Computed values

Within HSE06 hybrid DFT, hexagonal MnAu5 in P-62m is found to have a net magnetic moment of 0.8 μB/atom.
Within PBEsol+SOC, rhombohedral TiAlO3 in R-3 is found to have a net magnetic moment of 0.2 μB/atom.
orthorhombic Mg2Co3In in Cmmm was studied in PBEsol+SOC, where its net magnetic moment equals 0.1 μB/atom.
tetragonal MnRh2Al3 in P4/mmm was studied in DFT-LDA, where its net magnetic moment equals 0.3 μB/atom.
tetragonal RuCo8 in I4/mmm was studied in r2SCAN meta-GGA, where its net magnetic moment equals 1.8 μB/atom.
rhombohedral AgErS2 in R-3m (at the lattice parameters of KErS2) was studied in DFT (PBEsol), where its net magnetic moment equals 0.7 μB/atom.
rhombohedral LiMoCl6 in R-3 was studied in r2SCAN meta-GGA, where its net magnetic moment equals 0.1 μB/atom.
Within DFT (PBEsol), orthorhombic Mn3Mo in Immm (biaxially strained by -2.4% in the (001) plane, cell otherwise fixed) is found to have a net magnetic moment of 0.7 μB/atom.
LiSmS2 in R-3m (+1.12% shear strain between [0001] and [11-20]) was studied in DFT (PBEsol), where its net magnetic moment equals 1.2 μB/atom.
Within AM05, orthorhombic Sn2V2CGe3 in Pmm2 (at the lattice parameters of Sn2Si2CGe3) is found to have a net magnetic moment of 0.1 μB/atom.
Within mTASK, tetragonal Co4Ni3Pt3Cu2 in I4/mmm is found to have a net magnetic moment of 1.0 μB/atom.
Within B3PW91, rhombohedral Na3MnH6 in R-3 is found to have a net magnetic moment of 0.2 μB/atom.
Within DFT (PBEsol), K2CrH5 in P4/mmm (remark: not the ground state) is found to have a net magnetic moment of 0.4 μB/atom.
Within HSE06 hybrid DFT, NiAu2In in P4/mmm (on the lattice of PdAu2In) is found to have a net magnetic moment of 0.1 μB/atom.
Within DFT (PBEsol), rhombohedral caesium hexafluoroosmate(V) in R-3m (+2.4% shear deformation between [1-100] and [11-20]) is found to have a net magnetic moment of 0.4 μB/atom.
Within optB86b-vdW, CuCd2GaO4 in I-42m is found to have a net magnetic moment of 0.0 μB/atom.